At the r2SCAN with HSE06 band edges level, a missing Nb atom in fergusonite lanthanum orthoniobate shows a ZPL energy for electron capture by the -1 charge state of 2.80 eV, a reorganisation energy λ for electron capture by a centre of charge -1 of 1.29 eV, a mean phonon energy Eph for capture of an electron by the -1 charge state of 100 meV, a classical nonradiative multiphonon (NMP) barrier for electron capture in charge state -1 of 0.44 eV, a peak emission energy Eem for electron capture at charge -1 (if radiative) of 1.51 eV and an emission linewidth at room temperature for electron capture by the -1 charge state of 0.87 eV.
At the r2SCAN with HSE06 band edges level, Cr on Y's site in YBO2Se (space group Cmc21) (remark: further charges may be stable) shows a zero-phonon line energy E_ZPL for capture of a hole by the defect with charge -1 of 1.72 eV, a Franck-Condon shift dFC for capture of a hole by a center of charge -1 of 0.71 eV, an average phonon energy for hole capture in charge state -1 of 30 meV, a lower-bound Huang-Rhys factor for capture of a hole by the defect with charge -1 of 23.8, a classical NMP hole-capture barrier (initial charge state -1) of 0.36 eV and a vertical emission energy for radiative hole capture by the -1 state of 1.01 eV.